- amorphous InGaZnO4 of low density (5.24 g/cm³), H atom (neighbours In at 1.92 Å (which has 5 O), In at 2.17 Å (5 O); nearest O at 2.53 and 2.60 Å) at an O vacancy holding two H (charge 0; as two H on metals; the missing O was bonded to 2 In and 2 Zn; nearest metals Zn at 2.1 Å, In at 2.2 Å, Zn at 2.6 Å, In at 3.2 Å and Ga at 3.4 Å): HSE06 on r2SCAN geometries (remark: such values missed their lab check, which had only other elements; a learned potential made the glass; includes a lasting rearrangement of the glass) quadrupole coupling C_Q of ²H 0.033 MHz, field-gradient asymmetry η 0.58